First-principles data

## Pb<sub>2</sub>HfNbSe<sub>6</sub> in P4/mmm
HSE results
calculated band gap: 0.00 eV

## Fe<sub>4</sub>Si<sub>3</sub>Ge<sub>3</sub> in C222, -0.75% uniaxial strain along [001]
HSE results
calculated band gap: 0.74 eV

## Ir<sub>4</sub>Al<sub>5</sub> in P-1
HSE12s+SOC results
calculated band gap: 0.00 eV

## Pb<sub>4</sub>SnS<sub>3</sub>Se<sub>2</sub> in I4/mmm, at 2 GPa
DFT-LDA results
calculated band gap: 0.00 eV